{"formula": "RhI* → Rh* + I* on Rh(111)", "xc": "rev-vdW-DF2", "d(Rh–I) at the transition state for the bond being cleaved [angstrom]": 3.40, "rigid-slab imaginary frequency at the first-order saddle point, given as a positive number [cm^-1]": 51, "net Bader charge of the adsorbate at the transition state [e]": -0.02, "ΔZPE‡ (forward) [eV]": 0.00}